Calculated properties

crystal  space group  case  functional  calculated band gap [eV]
CuAlSn2O6  R3  at 8 GPa  DFT-LDA  0.00
Al4NSb3  I-42m  +3% uniaxial strain along [110]  hybrid DFT (HSE06)  0.41